Formula  Space group  Case  Method  Result
Ba2CaPbNb4O12  Fmmm  neutral Pb-on-Ba antisite, 40-atom cell, from the pure elements  r2SCAN  energy of formation 4.65 eV
TiSi2  -  (100) film, about 7 Å thick, with Hf for the outermost Ti  PBEsol  avg. NN distance r_NN 2.485 Å; thickness between the outermost atoms 6.103 Å; substituent–host nearest-neighbor distance in the film 2.582 Å